First-principles data

Formula  Symmetry  System  Functional  Atomic volume [Å³ per atom]
trigonal SnGe2SiO8  P3, No. 143  at 5 GPa  MACE-MPA-0 (machine-learned potential)  17
rhombohedral ordered ZrS1.75Se0.25  R3m, No. 160  -  PBE  24
monoclinic ordered Sc0.6In0.4N  C2/m, No. 12  -  PBE  12
trigonal In3Ga2AlP6  P3m1, No. 156  -  PET-MAD-S 1.6+D3(BJ) (machine-learned potential)  23
orthorhombic W2MoO9  Cmmm, No. 65  -1% biaxial strain in the (001) plane  PET-MAD-S 1.6 (machine-learned potential)  15
ZnSnN2  P21/c  -  SevenNet-l3i5 (machine-learned potential)  15
orthorhombic LaScS3  Pnma, No. 62  -2.25% biaxial strain in the (010) plane  PET-MAD-S 1.6 (machine-learned potential)  22
hexagonal RhCd  P6_3/mmc, No. 194  -  PBE  21